First-principles data

Crystal  Case  Method  Remark  Result
alpha-aluminum(III) oxide  oxygen divacancy, charge +1, spin 1/2, about Ci symmetry, nucleus: O with 4 Al at 1.85 to 2.00 Å, 1.95 Å from the atom with the most spin, mean of 2 alike  DFT-HSE06  -  ¹⁷O isotropic hyperfine coupling constant -21.9 MHz; uniaxial hyperfine constant b of the oxygen-17 nucleus (A∥ = a + 2b) -3.52 MHz; ¹⁷O quadrupolar coupling constant CQ 2.86 MHz; EFG asymmetry parameter η 0.72; Voronoi spin population of the atom 0.024 electrons; site-projected net spin of s character (PAW sphere) 0.002 electrons
baddeleyite-type hafnium(IV) oxide  aluminum-on-hafnium substitution paired with a nitrogen-on-oxygen substitution, charge -1, spin 1/2, on the O site with 3 Hf at a mean 2.08 Å, about C1 symmetry, nucleus: O with 3 Hf at 2.03 to 2.14 Å, 2.95 Å from the atom with the most spin  PBEsol on HSE06 geometries  this charge is never the stable one  ¹⁷O isotropic hyperfine coupling constant -4.13 MHz; uniaxial hyperfine constant b of the oxygen-17 nucleus (A∥ = a + 2b) -4.58 MHz; ¹⁷O quadrupolar coupling constant CQ -0.58 MHz; Voronoi spin population of the atom 0.030 electrons